Calculated properties

| Formula | Symmetry | System | Theory | Result |
|---|---|---|---|---|
| tetragonal intermetallic Y2Ru | I4/mmm | 99Ru Mössbauer spectrum | r²SCAN+rVV10 | Ru IS vs. Ru metal 0.03 mm/s; Ru quadrupole interaction eQV_zz 0.49 mm/s; Vzz at the Ru nucleus 6.30 ×10²¹ V/m²; electric field gradient asymmetry η at the ruthenium nucleus 0.00 |
| monoclinic intermetallic Gd5Ru2 | C2/c | 99Ru Mössbauer spectrum | r2SCAN | Ru IS vs. Ru metal 0.28 mm/s; Ru quadrupole interaction eQV_zz 0.42 mm/s; Vzz at the Ru nucleus 5.41 ×10²¹ V/m²; electric field gradient asymmetry η at the ruthenium nucleus 0.94 |
| cubic intermetallic TaMnRuIr | F-43m | 99Ru Mössbauer spectrum | r2SCAN | Ru IS vs. Ru metal -0.25 mm/s; Ru quadrupole interaction eQV_zz 0.00 mm/s |
| orthorhombic silver copper ruthenium oxide (AgCuRuO4) | Imma | 99Ru Mössbauer spectrum | r2SCAN | Ru IS vs. Ru metal -0.08 mm/s; Ru quadrupole interaction eQV_zz -0.44 mm/s; Vzz at the Ru nucleus -5.69 ×10²¹ V/m²; electric field gradient asymmetry η at the ruthenium nucleus 0.86 |
| monoclinic strontium gadolinium ruthenium oxide (Sr2GdRuO6) | C2/m | 99Ru Mössbauer spectrum | r2SCAN | Ru IS vs. Ru metal 0.08 mm/s; Ru quadrupole interaction eQV_zz 0.06 mm/s; Vzz at the Ru nucleus 0.75 ×10²¹ V/m²; electric field gradient asymmetry η at the ruthenium nucleus 0.43 |
| tetragonal tin ruthenium iridium oxide (SnRuIrO6) | P42nm | 99Ru Mössbauer spectrum | r2SCAN | Ru IS vs. Ru metal -0.26 mm/s; Ru quadrupole interaction eQV_zz 1.16 mm/s; Vzz at the Ru nucleus 15.0 ×10²¹ V/m²; electric field gradient asymmetry η at the ruthenium nucleus 0.06 |
| orthorhombic intermetallic Ta3Ru2Pt | Pmma | 99Ru Mössbauer spectrum | r2SCAN | Ru IS vs. Ru metal 0.00 mm/s; Ru quadrupole interaction eQV_zz 0.23 mm/s; Vzz at the Ru nucleus 2.91 ×10²¹ V/m²; electric field gradient asymmetry η at the ruthenium nucleus 0.62 |
| monoclinic nickel ruthenium selenide (NiRuSe4) | P21/c | 99Ru Mössbauer spectrum | r2SCAN | Ru IS vs. Ru metal -0.56 mm/s; Ru quadrupole interaction eQV_zz -0.33 mm/s; Vzz at the Ru nucleus -4.30 ×10²¹ V/m²; electric field gradient asymmetry η at the ruthenium nucleus 0.28 |
| RuPdAl2 | P4/mmm | 99Ru Mössbauer spectrum | r2SCAN | Ru IS vs. Ru metal -0.45 mm/s; Ru quadrupole interaction eQV_zz 0.34 mm/s; Vzz at the Ru nucleus 4.37 ×10²¹ V/m²; electric field gradient asymmetry η at the ruthenium nucleus 0.00 |
| K3Ba2RuO6 | C2/m | 99Ru Mössbauer spectrum | r2SCAN | Ru IS vs. Ru metal -0.09 mm/s; Ru quadrupole interaction eQV_zz 0.04 mm/s; Vzz at the Ru nucleus 0.46 ×10²¹ V/m²; electric field gradient asymmetry η at the ruthenium nucleus 0.96 |
| LaRuPF | P4/nmm | 99Ru Mössbauer spectrum | r2SCAN | Ru IS vs. Ru metal -0.37 mm/s; Ru quadrupole interaction eQV_zz 0.21 mm/s; Vzz at the Ru nucleus 2.69 ×10²¹ V/m²; electric field gradient asymmetry η at the ruthenium nucleus 0.00 |
| monoclinic ruthenium bromide (RuBr4) | P2/m | 99Ru Mössbauer spectrum | r²SCAN+rVV10 | Ru IS vs. Ru metal -0.47 mm/s; Ru quadrupole interaction eQV_zz 0.49 mm/s; Vzz at the Ru nucleus 6.34 ×10²¹ V/m²; electric field gradient asymmetry η at the ruthenium nucleus 0.43 |
| AgRuVO6 | C2/c | 99Ru Mössbauer spectrum | r2SCAN | Ru IS vs. Ru metal 0.09 mm/s; Ru quadrupole interaction eQV_zz 0.07 mm/s; Vzz at the Ru nucleus 0.91 ×10²¹ V/m²; electric field gradient asymmetry η at the ruthenium nucleus 0.80 |
| triclinic BaLaZnRuO6 | P1 | 99Ru Mössbauer spectrum | r2SCAN | Ru IS vs. Ru metal 0.02 mm/s; Ru quadrupole interaction eQV_zz -0.04 mm/s; Vzz at the Ru nucleus -0.47 ×10²¹ V/m²; electric field gradient asymmetry η at the ruthenium nucleus 0.78 |
| FeRu2Rh9 | P4/mmm | 99Ru Mössbauer spectrum | r2SCAN | Ru IS vs. Ru metal -0.08 mm/s; Ru quadrupole interaction eQV_zz -0.06 mm/s; Vzz at the Ru nucleus -0.82 ×10²¹ V/m²; electric field gradient asymmetry η at the ruthenium nucleus 0.22 |
| tetragonal intermetallic FeRuRh2 | P4/mmm | 99Ru Mössbauer spectrum | r2SCAN | Ru IS vs. Ru metal -0.06 mm/s; Ru quadrupole interaction eQV_zz -0.14 mm/s; Vzz at the Ru nucleus -1.75 ×10²¹ V/m²; electric field gradient asymmetry η at the ruthenium nucleus 0.00 |